AlAuAg in Fmm2, No. 42 / EAM (force field) / mixing energy relative to Au2Al and Ag2Al in the I4/mmm structure: 3.557 meV per atom